HISS run on La6IrSn2 in P-62m, (10-10) surface, 7.3 Å film (remark: doubtful: it includes the strain energy of another functional's geometry) finished: γ_surf = 0.85 J m⁻²
HSE run on CCrMoSi2Y2 in Cm, (010)-oriented surface, d_slab = 9.3 Å (remark: doubtful: it includes the strain energy of another functional's geometry) finished: γ_surf = 2.19 J m⁻²
HSE run on Be2N2Sr in I4/mcm, (100)-oriented surface, d_slab = 11.2 Å finished: γ_surf = 2.22 J m⁻²
HSE run on Al2Au2U in Cmme, (110)-oriented surface, d_slab = 4.3 Å (remark: not the ground state; doubtful: it includes the strain energy of another functional's geometry) finished: γ_surf = 1.28 J m⁻²
r²SCAN run on HNaS in R3m, (11-20)-oriented surface, d_slab = 19.9 Å finished: γ_surf = 0.30 J m⁻²
rev-vdW-DF2 run on RuPt4Pd in P4/mmm, (110) surface, 7.7 Å film (remark: doubtful: it includes the strain energy of another functional's geometry) finished: γ_surf = 2.38 J m⁻²
LDA run on Ta2MoFe in Fm-3m, (110) surface, 6.6 Å film (remark: doubtful: it includes the strain energy of another functional's geometry) finished: γ_surf = 3.14 J m⁻²
HSE run on Ca2Rh in Fm-3m, (111)-oriented surface, d_slab = 15.7 Å (remark: doubtful: it includes the strain energy of another functional's geometry) finished: γ_surf = 0.53 J m⁻²
GGA-PBEsol run on CoO6Sb2 in P-31m, (10-10)-oriented surface, d_slab = 9.0 Å (remark: not the ground state) finished: γ_surf = 2.15 J m⁻²
vdW-DF-cx run on pyrite PdSe2, (010)-oriented surface, d_slab = 9.0 Å (remark: doubtful: it includes the strain energy of another functional's geometry) finished: γ_surf = 0.53 J m⁻²
r²SCAN run on ordered MoGe0.5Si1.5 in P4mm, (110)-oriented surface, d_slab = 9.1 Å finished: γ_surf = 2.12 J m⁻²
WC run on Pb5SSe4 in I4/m, (100) surface, 9.6 Å film (remark: doubtful: it includes the strain energy of another functional's geometry) finished: γ_surf = 0.40 J m⁻²
r2SCAN+SOC run on Pt2Pd3Cu in P4/mmm, (110) surface, 7.8 Å film (remark: doubtful: it includes the strain energy of another functional's geometry) finished: γ_surf = 1.84 J m⁻²
HSE run on BaCrO4Sr in P21/m, (010)-oriented surface, d_slab = 5.8 Å finished: γ_surf = 0.47 J m⁻²
r²SCAN run on CrF6Na in Fm-3m, (001)-oriented surface, d_slab = 12.2 Å (remark: doubtful: the reference from which the result counts may be unsound) finished: γ_surf = 0.00 J m⁻²
GGA-PBEsol run on ScRu2Ga2 in P4/mbm, (100) surface, 3.5 Å film finished: γ_surf = 1.92 J m⁻²
r2SCAN+D3(BJ)-ATM run on SrLaGaO4 in I4mm, (100) surface, 5.8 Å film (remark: doubtful: it includes the strain energy of another functional's geometry) finished: γ_surf = 1.48 J m⁻²
HSE run on NbTi2SiC4 in P3m1, (11-20) surface, 6.5 Å film (remark: doubtful: it includes the strain energy of another functional's geometry) finished: γ_surf = 1.97 J m⁻²
r2SCAN+SOC run on AlMoTaTi in P4mm, (110)-oriented surface, d_slab = 11.5 Å (remark: doubtful: it includes the strain energy of another functional's geometry) finished: γ_surf = 2.35 J m⁻²
GGA-PBEsol run on CsLiSnCl6 in P312, (11-20) surface, 13.0 Å film finished: γ_surf = 0.22 J m⁻²
AM05 run on Fe2LaNP in Cmcm, (100)-oriented surface, d_slab = 5.6 Å (remark: doubtful: it includes the strain energy of another functional's geometry) finished: γ_surf = 2.08 J m⁻²
WC run on CoLaSi3 in I4mm, (100)-oriented surface, d_slab = 6.2 Å (remark: doubtful: it includes the strain energy of another functional's geometry) finished: γ_surf = 1.49 J m⁻²
LDA run on LaYAgAl in P4mm, (110) surface, 5.0 Å film (remark: doubtful: it includes the strain energy of another functional's geometry) finished: γ_surf = 1.10 J m⁻²
vdW-DF2 run on VAlO3 in P21/m, (100) surface, 9.8 Å film (remark: not the ground state; doubtful: it includes the strain energy of another functional's geometry) finished: γ_surf = 1.47 J m⁻²
HSE run on Cd2SeTe in P4/nmm, (100) surface, 4.2 Å film (remark: doubtful: it includes the strain energy of another functional's geometry) finished: γ_surf = 0.22 J m⁻²
PET-OMat-S (machine-learned potential) run on Co4Mn in I4/m, (110)-oriented surface, d_slab = 3.9 Å finished: γ_surf = 2.70 J m⁻²
r²SCAN run on MnTaTi4 in C2/m, (010)-oriented surface, d_slab = 4.4 Å finished: γ_surf = 2.16 J m⁻²
PET-OMat-S (machine-learned potential) run on Mn2SiW in Fm-3m, (110)-oriented surface, d_slab = 8.1 Å finished: γ_surf = 2.59 J m⁻²
HSE run on Mo3Ti5 in P4/mmm, (110)-oriented surface, d_slab = 6.7 Å (remark: doubtful: it includes the strain energy of another functional's geometry) finished: γ_surf = 2.28 J m⁻²
HSE run on Nb2V3Fe in P63/mmc, (10-10) surface, 8.6 Å film (remark: doubtful: it includes the strain energy of another functional's geometry) finished: γ_surf = 3.00 J m⁻²
GGA-PBEsol run on N2ScY in C2/m, (010)-oriented surface, d_slab = 14.9 Å finished: γ_surf = 2.40 J m⁻²
AM05 run on TiRhPtZn in I-4m2, (100) surface, 4.0 Å film (remark: doubtful: it includes the strain energy of another functional's geometry) finished: γ_surf = 2.42 J m⁻²